Calculated properties

* Al2SnI2Br4 [P1, #1]: SOGGA11 (remark: doubtful: it includes the strain energy of another functional's geometry) mixing energy relative to Al2SnI6 and Al2SnBr6 in the R3 structure 3.027 meV atom⁻¹